Computed values

Formula; Symmetry; System; Functional; Result
Mg2ZnO3; No. 164; Cu substituting for Zn, 1 out of 9; DFT-r2SCAN; "theoretical largest eigenvalue gap in the neighborhood of the Fermi level 2.399 eV; theoretical HOMO-LUMO gap 0.000 eV"
Pd4SiGe3; No. 11; -; revPBE; average DOS within approximately ±0.4 eV of the Fermi level 0.275 states/eV per atom
Ni2Ga2S4BrCl3; -; atomically thin sheet; DFT (LDA); "average DOS within approximately ±0.4 eV of the Fermi level 0.405 states/eV per atom; largest atomic spin magnetic moment 0.000 Bohr magnetons"
Ti2IrPtSi4; No. 6; Sc substituting for Ti (site 2 of 2), doped with 25% scandium; DFT-PBE; "length of lattice vector a 4.683 Å; unit cell dimension b 3.886 Å; lattice parameter c 6.584 Å; mean dopant-site bond length (CN = 7) 2.701 Å; ΔV/V (per-atom volumes) 2.318 %"